Simulation summary

Formula, Space group, System, Theory, Remark, Result
B-Nb2O5, C2/c, interstitial Cu, G0W0 from r²SCAN + r²SCAN relaxation energies, a lower state may be missing; less sure for a partly filled d or f shell; an unsure finite-size correction; the carriers may be the host's own; a charge may not be stable; the host's gap is unsure; a doubtful quasiparticle; not converged with the cell's size; not checked against measurements, (+5/+4) thermodynamic transition level above the valence band edge 0.07 eV
oxygen vacancy in amorphous indium–gallium–zinc oxide (In:Ga:Zn atomic ratio 5:1:6), -, mean over O sites bonded to 1 In + 3 Zn, r²SCAN, a learned potential made the glass; not checked against measurements, "relative energy with respect to the average oxygen site, charge +2 -0.09 eV"
Al incorporated on the Si sublattice where Si-terminated CoSi2(111) meets Ti(0001) in a coincidence lattice, -, "substituting on the most compressed Si site, one solute atom per 0.86 nm², matched at 7:12 surface cells, rotated by 10.9°, Ti strained by -2.2% and -2.2%", r²SCAN, "not checked against measurements; an idealized interface, with no sites tried inside the Ti; the partner has distorted; the host has moments that may be an artifact; the interface was relaxed in a higher electronic state", "solute segregation energy, referenced to a substitutional site in bulk CoSi2 (negative values favour segregation) 0.24 eV"
Co(iPr-dad) adsorbed on Co/Si-terminated CoSi2(110), -, "iPr-dad: 1,4-diisopropyl-1,4-diazabutadiene", rev-vdW-DF2, this method missed its lab check, "E_form using solid Co and CH4, NH3 and H2 gases as references 4.99 eV"
bare Ir(111) slab, -, "Mg atom (bonded to 4 C, and to 3 Ir of the surface) of intact adsorbed MgCp2, coverage 0.98 per nm²", r²SCAN+rVV10, "partly dissociated, with a bond stretched by over 18%", d_min(Mg–C) 2.43 Å; longest Mg–C bond 2.56 Å; shortest Mg–Ir bond length to the surface 2.70 Å; distance from Mg to the farthest surface Ir atom bonded to it 3.21 Å; height z (z = 0 at the top heavy atom of the adsorbate-free surface) 2.3 Å
reaction InCl(AsH3)(g) + e⁻ → In(AsH3)⁺(g) + Cl(g) + 2e⁻, -, -, B2GP-PLYP-D3(BJ)//ωB97X-D3(BJ), not checked against measurements, 0 K thermochemical threshold energy 9.66 eV
an extra Co atom in amorphous HfO2, -, "charge 0, mean over cells' lowest sites", DD-PBE0 on r²SCAN geometries, not checked against measurements; a learned potential made the glass; the glass settled further in some cells, dissolution energy with respect to a free Co atom -1.48 eV
an O vacancy near the interface of amorphous HfO2 on amorphous In3GaZn2O8, -, "1.2 Å into the amorphous HfO2 from interface 2, total charge +1, reaction: H in the O vacancy → the vacancy + H on a nearby anion", HISS + transition-state theory with a kT/h prefactor, one path at one site in one model; not checked against measurements, log10(k_f/s⁻¹) with zero-point energy correction at 125 °C -11.1; log10(k_f/s⁻¹) with zero-point energy correction at 400 °C -1.1
gaseous MoCp(CO)3⁻, -, "singlet, anion of: tricarbonyl(cyclopentadienyl)molybdenum", ωB97X-D3(BJ), -, shortest Mo–C bond length (central atom to ligand) 1.932 Å; longest centre–ligand distance r_max(Mo–C) 2.388 Å; minimum C-Mo-C angle 88 °; largest C–Mo–C bond angle 89 °; smallest angle between the Mo–C and Mo–Cp vectors 126 °; C-Mo-Cp angle (max.) 127 °
Cu + Cd system (two neutral atoms in free space), -, "lowest electronic state found, relative to the separate atoms", scalar-relativistic MP2, not checked against measurements, pair interaction energy at an interatomic distance of 1.4 Å 25.38 eV; pair interaction energy at an interatomic distance of 1.5 Å 15.94 eV; pair interaction energy at an interatomic distance of 1.6 Å 9.875 eV; pair interaction energy at an interatomic distance of 1.8 Å 3.454 eV; pair interaction energy at an interatomic distance of 2 Å 0.830 eV; pair interaction energy at an interatomic distance of 2.2 Å -0.155 eV
4H-SiC, -, "Ru hopping between interstitial positions, path: the lowest for long-range travel within one plane, charge +2", r²SCAN, a rival form or path lies close; not checked against measurements, "migration barrier at a hydrostatic volumetric strain of -1.5% 3.434 eV; migration barrier at a hydrostatic volumetric strain of +1.5% 3.190 eV; hopping barrier for (001) biaxial strain of -2% 3.421 eV; hopping barrier for (001) biaxial strain of +2% 3.073 eV; diffusion barrier for the most favourable orientation under uniaxial [100] loading, strain -1% 3.298 eV; diffusion barrier for the most favourable orientation under uniaxial [100] loading, strain +1% 3.241 eV"
theta-Al2O3, No. 12, "F atom occupying an O lattice site, charge 0, spin 1/2, on the O site with 3 Al at a mean 1.79 Å, about Cs symmetry, nucleus: Al with 6 O at 1.84 to 2.01 Å, 3.23 Å from the atom with the most spin, mean of 2 alike", HSE06, this charge is never the stable one, N↑ − N↓ in the atom's Voronoi cell 0.006 electrons; s-orbital spin population in the atom's PAW sphere 0.003 electrons; N_p↑ − N_p↓ in the atom's PAW sphere 0.003 electrons; d-orbital spin population in the atom's PAW sphere 0.001 electrons
HfO2, Pca21, "Br migration by the interstitial mechanism, path: the lowest for long-range travel along one line, charge +1", r²SCAN, not checked against measurements, activation barrier for hopping 1.04 eV
clean surface of InGaZnO4 in the amorphous phase, -, "surface Zn atom (bonded to 3 O, and to Cl of the adsorbate; 1.2 Å below the adsorbate-free surface's top heavy atom) beside intact adsorbed SiCl4, coverage 0.86 per nm²", HSE06 ΔSCF on r²SCAN+rVV10 geometries, "its lab check passed, but had no case like this; one small patch, and a learned potential made the glass; its calibration, in a metal, may not carry over; at best metastable, as a reacted form is lower", binding energy E_b of the zinc 2p3/2 level with respect to the vacuum level of the surface without adsorbates (calibrated to one measured line) 1028.46 eV
the gas-phase oxidative addition Ru(CO)3 + CH3OH → RuH(CH3O)(CO)3, -, -, PW6B95-D3(BJ)//ωB97X-D3(BJ), the same calculation in ωB97M-V missed its lab check on transition metals' reaction enthalpies, 298 K reaction enthalpy -110.5 kJ mol⁻¹
gas-phase dissociative electron attachment e⁻ + i-C3F7OCH3 → i-C3F7⁻ + OCH3, -, parent molecule: heptafluoroisopropyl methyl ether, PBE0-D3(BJ)//ωB97X-D3(BJ), not checked against measurements, 0 K thermochemical threshold energy 1.28 eV
a-InGaZnO (In:Ga:Zn = 10:1:1), -, "O atom (bonded to 2 In and 1 Ga at 1.83 to 2.13 Å) (the lower in coupling of 2 such), defect-free, quenched sample 1", r²SCAN, "such values missed their lab check; a learned potential made the glass; the sign means little, as η is near 1", ¹⁷O NMR quadrupolar coupling parameter C_Q -4.03 MHz; η_Q 0.92
cubic Al3Sc intermetallic, No. 221, "unsupported 0.94-nm-thick nanosheet with (111) faces, made, 4 atomic layers, 300 K, current along [1-21]", r²SCAN, not checked against measurements, "ballistic electrical conductance per unit transverse length 6.14 G₀/nm; Sharvin conductance per unit area 0.504 ×10¹⁵ S/m²; specific ballistic conductance (G/A) divided by its bulk value 0.896; bulk-normalized conductivity (CRTA, same τ as bulk) 0.435"
organosilica glass (SiCOH) with Si:CH3 = 3:1 (model composition Si30C10O55H30), -, "reaction Si-CH3 + NH3 → Si-NH2 + CH4 of one molecule with one Si-CH3 bond, at one 1.83 Å bond picked for a low transition state, with the attacked Si bonded to 3 O and 1 C, and the leaving C to 3 H and 1 Si at angles of 110°, 111° and 112° to the bond, with the molecule beside it, before it reacts", r²SCAN+rVV10, the glass is a bond-switching model, partial charge of the attacked silicon from Bader analysis 3.15 e; Bader effective charge of the departing C atom -0.66 e; Bader charge on the N atom of the molecule -1.30 e; Bader charge on the transferred H atom 0.44 e
bare Mo(110) slab, -, "C atom (bonded to 3 C and Ru; one of 2 alike) of intact adsorbed Ru(EtCp)2, coverage 0.89 per nm²", RPBE ΔSCF on r²SCAN+rVV10 geometries, "not checked against measurements; partly dissociated, with a bond stretched by over 18%", "core-level C 1s binding-energy shift (relative to C bonded to 3 C and Ru in gaseous Ru(EtCp)2, after adding the adsorbate-free surface's work function) -1.02 eV"
Si(100)-(2×1):Cl with one Cl per dimer atom, -, "reaction Cl* + Ge2H6 → H* + GeH2(GeH3)Cl, 1.18 nm² cell, gas at 10 Pa", transition-state theory on ωB97M-V//r²SCAN+rVV10, r2SCAN+rVV10 missed its lab check on sticking probabilities, "activation energy for reaction out of the adsorbed state from the Arrhenius equation at 250 °C 1.49 eV; lg(k/s⁻¹) for the reaction starting from the adsorbed state, 250 °C -3.0; log10 of the rate constant of the reverse reaction in s⁻¹ at 250 °C 0.6; log10 of the reaction probability at 250 °C -16.6"
wurtzite AlN, P63mc, "interstitial N, charge +2, spin 1/2, about C1 symmetry, nucleus: Al with 4 N at 1.83 to 1.95 Å, 2.75 Å from the atom with the most spin", DD-PBE0 on HSE06 geometries, the isotropic part lacks core polarization, ²⁷Al Fermi contact coupling A_iso 48.9 MHz; axial part b of the aluminum-27 hyperfine interaction (A∥ = A_iso + 2b) 8.50 MHz
L10 PtZn, P4/mmm, -, r²SCAN + Boltzmann transport with electron-phonon scattering, this method missed its lab check, "phonon-limited electrical resistivity along a at 295 K 3.60 micro-ohm cm; ρ_ph along the c axis at 295 K 2.43 micro-ohm cm; phonon-limited electrical resistivity at 295 K from the direction-averaged conductivity 3.10 micro-ohm cm; electron mean free path at 295 K, ρλ/ρ_ph 34.8 nm"
Ga + Lu system (two neutral atoms in free space), -, "lowest electronic state found, relative to the separate atoms", scalar-relativistic r²SCAN, not checked against measurements, pair interaction energy at an interatomic distance of 2.4 Å -1.442 eV
fluorine interstitial (F_i) in a-In-Ga-Zn-O with In:Ga:Zn = 3:2:1, -, "at a site where it rests at charge -1 as a fluoride ion, with F bonded to Ga at 1.91 Å, In at 2.49 Å, Fermi level at the conduction band minimum, against ½F2", r²SCAN, a learned potential made the glass; not checked against measurements; one site in one model, E_f (q = -1) -3.28 eV
amorphous oxide of Ga and Zn in the atomic ratio 5:1, -, "O atom (bonded to 2 Ga and 1 Zn; 2.87 Å from the defect) at an O vacancy holding one H (charge +1; as H on metal; the missing O was bonded to 3 Ga; nearest metals Ga at 2.0 Å, Ga at 2.4 Å, Ga at 2.5 Å, Ga at 3.1 Å and Zn at 3.5 Å)", LAK on r²SCAN geometries, such values missed their lab check; a learned potential made the glass, ¹⁷O NMR quadrupolar coupling parameter C_Q 5.14 MHz
gaseous In(SiCl3)Cl2, -, name: dichloro(trichlorosilyl)indium, PBE0-D3(BJ)//ωB97X-D3(BJ), not checked against measurements, vertical IP 10.11 eV; adiabatic IP 9.43 eV; EA (vertical) 1.15 eV; EA_ad 2.41 eV; anion VDE 3.39 eV
"aqueous conversion of [In(C3H6NO2)(H2O)4]²⁺ (octahedral, singlet, ligand bound by 1 amine N and 1 carboxyl O) to [In(C3H7NO2)(OH)(H2O)5]²⁺ (pentagonal bipyramidal, singlet, ligand bound by 1 carboxyl O, protonated at amine N)", -, "balanced by liquid water; ligand, in any protonation state: L-alaninate", PBE0-D3(BJ)/SMD//B3LYP-D4 with no outer waters, not checked against measurements, change in standard Gibbs free energy at 25 °C 33.1 kJ mol⁻¹
gas-phase dissociation GeMe(NMe2)⁺ → Ge(NMe2) + CH3⁺, -, -, ωB97M-V//ωB97X-D3(BJ), not checked against measurements, E_diss at 0 K 4.60 eV
SiClOCH(CH2N(CH3)2)(CH3)* → dmap* + SiCl* on Si-terminated NiSi2(111), -, dmap: 1-dimethylamino-2-propoxide, optB88-vdW//rev-vdW-DF2, the same calculation in rev-vdW-DF2 missed its lab check, E_a from the adsorbed reactant 0.18 eV
CH3CH(CH3)NC(CH3)N(a) → CH3C(CH3)NC(CH3)N(a) + H(a) on NiAl(110)-Al/Ni, -, -, rev-vdW-DF2, -, length of the breaking C-H bond in the transition state 1.79 Å; TS imaginary mode frequency with a frozen slab (absolute value) 425 1/cm; transition-state net Bader charge of the adsorbate -1.58 e; zero-point energy correction to the forward activation energy -0.20 eV
gaseous RhCl(PF3)2, -, 10 Pa in 100 Pa of N2, CCSD(T)//PBE0-D3(BJ), not checked against measurements, log10 of the equilibrium share of formula units existing as monomer at 100 °C -9.8; log10 of the equilibrium share of formula units existing as monomer at 200 °C -6.2; log10 of the equilibrium share of formula units existing as monomer at 300 °C -3.9; log10 of the equilibrium share of formula units existing as monomer at 400 °C -2.3